Computed values

rutile niobium dioxide (space group P42/mnm)
functional: r2SCAN+rVV10
ΔHf: -2.80 eV per atom
experimental value: formation enthalpy -797 kJ/mol, or -2.75 eV/atom (rutile type)

Bi2MgTe4 (space group Fd-3m)
functional: r2SCAN+rVV10
ΔHf: -0.42 eV per atom

MgGaSiAs3 (space group Cc)
functional: r2SCAN+rVV10
theoretical electronic band gap: 0.82 eV

Hf3Al7Si2 (space group I-4m2), spin-orbit: if heavy
functional: the Boltzmann equation for a metal (r2SCAN, scaled by Ziman's formula, with PBEsol's spin-orbit correction)
phonon-limited resistivity at 77 K from the Ziman formula (r2SCAN, including any spin-orbit correction): 1.71 μΩ cm

Mg4HfW2O12 (space group R-3)
functional: HSE06 hybrid DFT
theoretical smallest valence-to-conduction band separation at the same k-point: 4.66 eV
theoretical band gap including spin-orbit coupling: 4.53 eV

AlAsO4 (aluminum arsenate) (space group I41md), (100) surface
functional: r2SCAN meta-GGA
specific surface energy: 1.05 J m⁻²

BaZn2As2 (101) (space group Pnma)
functional: r2SCAN+rVV10
remark: may be polar
specific surface energy: 0.88 J m⁻²

KPb2MgZnV3O12 (space group I41/a), temperature: 300, mass of: Zn, mass: 24.3
functional: Boltzmann equation in r2SCAN+U, with Zn's mass set to 24.3
κC/(κP + κC) at T = 300 K (phonon BTE, r2SCAN+U, mass substitution on one element): 72.17 %
4ph share of the total scattering rate of heat-carrying phonons at 300 K (r2SCAN+U phonon BTE, mass substitution on one element): 18.8 %
phonon mean free path at 50% cumulative lattice thermal conductivity at 300 K (BTE, r2SCAN+U, one element's mass changed): 1.3 nm
lattice thermal conductivity along the a axis at 300 K from the Boltzmann transport equation using r²SCAN+U, with the mass of one element altered: 0.99 W/m-K
b-axis lattice thermal conductivity κl at T = 300 K from Boltzmann transport theory in r2SCAN+U, with one element assigned a different mass: 0.99 W/m-K
c-axis lattice thermal conductivity at 300 K from the Boltzmann transport equation in r2SCAN+U with the atomic mass of one element modified: 0.92 W/m-K

Ca5Al2Sb6 (110) (space group Pbam)
functional: r2SCAN meta-GGA
specific surface energy: 0.63 J m⁻²

CsPt9CuSiAs2 (space group Amm2)
functional: DFT (PBEsol)
ρel-ph (T = 300 K, lowest-resistivity direction): 23.60 μΩ cm
resistivity anisotropy ρ_max/ρ_min: 22.44
electron-phonon resistivity at 77 K in the Ziman approximation: 7.10 μΩ cm
relative temperature coefficient of the electron-phonon resistivity, d(ln ρ)/dT, at 300 K: 0.348 % per K
Drude relaxation time at 300 K: 13.6 fs
plasma frequency (PBEsol): 3.18 eV

Ga2SnTe4 (space group P4/n)
functional: r2SCAN+rVV10
D_calc: 5.82 g cm⁻³
atomisation energy per atom: 3.11 eV per atom

AlWO4 (space group Immm)
functional: r2SCAN meta-GGA
modulus of elasticity in shear: 153 GPa
E: 383 GPa

CsRbSn2O3 (space group R-3m), wavelength: 580, thickness: 600, diameter: 10, bias: 0.5, gap: HSE06, bands: semilocal
functional: a photodiode's simulation (drift-diffusion, with HSE06's gap and AMSET on r2SCAN's bands)
photodiode cut-off frequency: 15.64 GHz
QE at 580 nm: 95 %
bandwidth-efficiency product: 14.81 GHz
J_sat: 2244.2 A/cm²

Co3RuGa4 (space group Im-3m)
functional: DFT (PBEsol)
ΔHf: -0.33 eV per atom

MgHgCd (space group I4mm)
functional: r2SCAN+rVV10
D_calc: 8.95 g cm⁻³
energy above the convex hull of competing phases: 44 meV/atom
atomisation energy per atom: 1.41 eV per atom
density of states at the Fermi energy: 0.25 per eV per atom

YMgAlB6 (space group Pmma)
functional: r2SCAN meta-GGA
magnetic moment: 0.00 μ_B/atom

BaSr3In6Ga2Ge15 (02-21) (space group R3)
functional: r2SCAN meta-GGA
remark: may be polar
specific surface energy: 0.72 J m⁻²

Sc4As3Te (space group R-3m)
functional: DFT (PBEsol)
modulus of elasticity in shear: 55 GPa
E: 136 GPa

CdIn3AsSe4 (space group R3m)
functional: r2SCAN+rVV10
lowest zone-center optical phonon frequency: 33 cm⁻¹
highest zone-centre phonon wavenumber with the longitudinal-optical (LO) correction: 239 cm⁻¹
highest principal value of the static permittivity tensor ε(0): 9.8

ScAsSe3 (space group R3m)
functional: HSE06 hybrid DFT
theoretical electronic band gap: 1.42 eV

KTaSe3 (space group P63/mmc)
functional: r2SCAN+rVV10
D_calc: 5.61 g cm⁻³
energy above the convex hull of competing phases: 26 meV/atom
atomisation energy per atom: 4.55 eV per atom
density of states at the Fermi energy: 0.32 per eV per atom

K2GaAlSn4 (space group P21), temperature: 900, bands: hse06, carriers: electrons, doping: 19
functional: r2SCAN's bands fitted to HSE06's (with spin-orbit coupling)
band gap used in the calculation (HSE06 with spin-orbit coupling): 0.82 eV

GaAl2As3 (space group P63mc)
functional: HSE06 with spin-orbit coupling where it matters, at 300 K
conduction-band DOS effective mass from HSE06: 0.13 m_e

ZrNiAl2 (space group Cmcm)
functional: r2SCAN+rVV10
magnetic moment: 0.00 μ_B/atom